intermetallic SrCu2Al2 (space group I4/mmm, tetragonal) | r2SCAN | principal component of the electric field gradient at the strontium site: 2.36 ×10²¹ V/m² | electric field gradient asymmetry η at the strontium nucleus: 0.00 | magnitude of the Sr quadrupole coupling constant: 17.4 MHz | Sr NQR frequency ν_NQR (highest line): 2.90 MHz | principal component of the electric field gradient at the copper site: -0.42 ×10²¹ V/m² | electric field gradient asymmetry η at the copper nucleus: 0.00
intermetallic Sr2Cu5Zn4 (space group Fmmm, orthorhombic) | r2SCAN | principal component of the electric field gradient at the strontium site: 4.56 ×10²¹ V/m² | electric field gradient asymmetry η at the strontium nucleus: 0.49 | magnitude of the Sr quadrupole coupling constant: 33.6 MHz | Sr NQR frequency ν_NQR (highest line): 5.49 MHz | principal component of the electric field gradient at the zinc site: -4.32 ×10²¹ V/m² | electric field gradient asymmetry η at the zinc nucleus: 0.47
Y6SeO12 (space group R-3, rhombohedral) | r2SCAN | principal component of the electric field gradient at the yttrium site: -14.6 ×10²¹ V/m² | electric field gradient asymmetry η at the yttrium nucleus: 0.36 | principal component of the electric field gradient at the selenium site: 0.065 ×10²¹ V/m² | electric field gradient asymmetry η at the selenium nucleus: 0.00
CaLa2Cr2Ti2O12 (space group C2) | r2SCAN+U | principal component of the electric field gradient at the calcium site: 1.01 ×10²¹ V/m² | electric field gradient asymmetry η at the calcium nucleus: 0.61 | magnitude of the Ca quadrupole coupling constant: 1.00 MHz | Ca NQR frequency ν_NQR (highest line): 0.206 MHz | principal component of the electric field gradient at the chromium site: -7.31 ×10²¹ V/m² | electric field gradient asymmetry η at the chromium nucleus: 0.14
CuRuO4 (copper ruthenium oxide) (space group I4_1/a, tetragonal) | r2SCAN+U+rVV10 | principal component of the electric field gradient at the copper site: 0.50 ×10²¹ V/m² | electric field gradient asymmetry η at the copper nucleus: 0.00 | magnitude of the Cu quadrupole coupling constant: 2.69 MHz | Cu NQR frequency ν_NQR (highest line): 1.34 MHz | principal component of the electric field gradient at the ruthenium site: -4.63 ×10²¹ V/m² | electric field gradient asymmetry η at the ruthenium nucleus: 0.00
Y6C3Te2 (space group C2/m) | r2SCAN | principal component of the electric field gradient at the tellurium site: 4.09 ×10²¹ V/m² | electric field gradient asymmetry η at the tellurium nucleus: 0.06
La3SbPO (space group P21/m) | r2SCAN+rVV10 | principal component of the electric field gradient at the antimony site: 6.50 ×10²¹ V/m² | electric field gradient asymmetry η at the antimony nucleus: 0.06 | magnitude of the Sb quadrupole coupling constant: 85.4 MHz | Sb NQR frequency ν_NQR (highest line): 25.6 MHz | principal component of the electric field gradient at the phosphorus site: 0.82 ×10²¹ V/m² | electric field gradient asymmetry η at the phosphorus nucleus: 0.80
Ni8Ge2Si (space group C2/m, monoclinic) | r2SCAN | principal component of the electric field gradient at the germanium site: 6.12 ×10²¹ V/m² | electric field gradient asymmetry η at the germanium nucleus: 0.72 | magnitude of the Ge quadrupole coupling constant: 29.0 MHz | Ge NQR frequency ν_NQR (highest line): 4.62 MHz | principal component of the electric field gradient at the silicon site: -2.00 ×10²¹ V/m² | electric field gradient asymmetry η at the silicon nucleus: 0.35
LaMgPdGe2 (lanthanum magnesium palladium germanide) (space group I-4m2, tetragonal) | r2SCAN | principal component of the electric field gradient at the lanthanum site: 3.67 ×10²¹ V/m² | electric field gradient asymmetry η at the lanthanum nucleus: 0.00 | magnitude of the La quadrupole coupling constant: 18.3 MHz | La NQR frequency ν_NQR (highest line): 3.92 MHz | principal component of the electric field gradient at the magnesium site: -0.46 ×10²¹ V/m² | electric field gradient asymmetry η at the magnesium nucleus: 0.00
K2Zr(OH)6 (space group R-3) | r2SCAN | principal component of the electric field gradient at the potassium site: -1.18 ×10²¹ V/m² | electric field gradient asymmetry η at the potassium nucleus: 0.00 | magnitude of the K quadrupole coupling constant: 1.73 MHz | K NQR frequency ν_NQR (highest line): 0.863 MHz | principal component of the electric field gradient at the zirconium site: -2.06 ×10²¹ V/m² | electric field gradient asymmetry η at the zirconium nucleus: 0.00
ZnAu2(CN)8·8H2O (space group P-1, triclinic) | r2SCAN+rVV10 | principal component of the electric field gradient at the zinc site: 1.83 ×10²¹ V/m² | electric field gradient asymmetry η at the zinc nucleus: 0.88 | magnitude of the Zn quadrupole coupling constant: 5.39 MHz | Zn NQR frequency ν_NQR (highest line): 1.45 MHz
intermetallic Sr4Au3Al (space group Pmm2, orthorhombic) | r2SCAN | principal component of the electric field gradient at the aluminum site: 2.18 ×10²¹ V/m² | electric field gradient asymmetry η at the aluminum nucleus: 0.69 | magnitude of the Al quadrupole coupling constant: 7.72 MHz | Al NQR frequency ν_NQR (highest line): 2.15 MHz
C18H36N8O8S2 (space group P-1, triclinic) | r2SCAN+rVV10 | principal component of the electric field gradient at the sulfur site: 21.3 ×10²¹ V/m² | electric field gradient asymmetry η at the sulfur nucleus: 0.58 | magnitude of the S quadrupole coupling constant: 35.8 MHz | S NQR frequency ν_NQR (highest line): 18.9 MHz
PdSe2S4Cl2 (space group P-1, triclinic) | r2SCAN+rVV10 | principal component of the electric field gradient at the selenium site: -41.1 ×10²¹ V/m² | electric field gradient asymmetry η at the selenium nucleus: 0.26 | principal component of the electric field gradient at the chlorine site: 18.8 ×10²¹ V/m² | electric field gradient asymmetry η at the chlorine nucleus: 0.13 | magnitude of the Cl quadrupole coupling constant: 37.1 MHz | Cl NQR frequency ν_NQR (highest line): 18.6 MHz
BaZn2SnSi (barium zinc tin silicide) (space group I4mm, tetragonal) | r2SCAN | principal component of the electric field gradient at the barium site: 4.46 ×10²¹ V/m² | electric field gradient asymmetry η at the barium nucleus: 0.00 | magnitude of the Ba quadrupole coupling constant: 25.4 MHz | Ba NQR frequency ν_NQR (highest line): 12.7 MHz | principal component of the electric field gradient at the zinc site: -2.03 ×10²¹ V/m² | electric field gradient asymmetry η at the zinc nucleus: 0.86
NbSbTe4 (space group Cmc2_1, orthorhombic) | r2SCAN+rVV10 | principal component of the electric field gradient at the niobium site: -1.60 ×10²¹ V/m² | electric field gradient asymmetry η at the niobium nucleus: 0.25 | magnitude of the Nb quadrupole coupling constant: 12.4 MHz | Nb NQR frequency ν_NQR (highest line): 2.06 MHz | principal component of the electric field gradient at the antimony site: 11.4 ×10²¹ V/m² | electric field gradient asymmetry η at the antimony nucleus: 0.85